Computed values

With r2SCAN meta-GGA, we obtain for HfIrPdAl (F-43m) a states at the Fermi level of 0.50 per eV per atom.